Calculated properties

compound  space group  case  functional  remark  theoretical band gap [eV]  experimental value
SrAlSi  Cmcm  on the lattice of CaAlSi  DFT-HSE06  -  0.00  unstrained SrAlSi (phase not stated): band gap = 0 eV (a metal, no gap)
Co1 Cr2  Fd-3m  -  mBEEF  -  0.00  -
Ag1 Ca1 Eu1 Mg1  F-43m  -  DFT-HSE06  not the ground state  0.00  -
Au2 Ba1 Bi2  P21/m  with the lattice vectors of BaAu2Sb2  HSE03+SOC  -  0.00  -
Au1 Cu1 Zn4  P4/mmm  with the lattice vectors of Pd4AuCu  DFT-HSE06  -  0.00  -
moissanite-6H (silicon carbide)  -  -  DD-PBE0  -  3.02  band gap = 2.86 eV (6H, 300 K)
C1 Nb1 Sn1 Ti1  P63mc  with the lattice vectors of TiNbGaC  SG4  -  0.00  -
cadmium metaarsenate (CdAs2O6)  P-31m  -  SCAN0  -  5.14  -
Cd3Zn4Se7  R3m  -  DFT-PBEsol  -  0.63  -
Sc2PdCu  P4/mmm  on the lattice of Sc2PdAg  DFT-PBEsol  -  0.00  -
manganese telluride (MnTe)  Cmc21  +0.8% uniaxial strain parallel to [100]  optB88-vdW+U  -  2.22  unstrained MnTe (hexagonal, P63/mmc): optical gap = 1.25 eV (300 K, optical absorption and reflection)
Be6 Cd1 S7  R3m  -  DFT-r2SCAN  -  2.11  -
Mo3 Pt1 Rh2  P4/mmm  -  DFT-HSE06  -  0.00  -
Hf1 S2 Te2 Zr1  Cm  +2% biaxial strain parallel to (100)  HISS  -  0.86  -
Al1 Zn1  Cm  -  WC  -  0.00  -
Ge4 S3 Te1  C2/m  -  DFT-r2SCAN  -  0.26  -
wurtzite H4NF  -  pressurized to 6 GPa  DFT-HSE06  -  8.20  -
Br6 Fr2 In1 Tl1  Fm-3m  -  RS-DDH  -  3.26  -
As3 Ba3 N8 O6 P3  P1  -  DFT-HSE06  -  5.18  -
weberite-type La3TaO7  Cmcm  +1% uniaxial strain along [100]  RS-DDH  -  5.58  unstrained La3TaO7 (orthorhombic weberite, Cmcm): band gap = 4.6 eV
c-boron phosphide  -  -2.4% biaxial strain parallel to (111)  GW (G0W0 from PBE)  -  1.77  unstrained BP (F-43m): band gap = 2.1 eV (indirect)
In2 S1 Se1  Cm  +2% uniaxial strain parallel to [010]  TASK  -  1.94  -
Ba1 Se3 Si1  C2/m  -  DFT-HSE06  -  3.11  -
HgI2  Cmc21  -  HSE06+D3  -  3.28  band gap = 2.39 eV (β)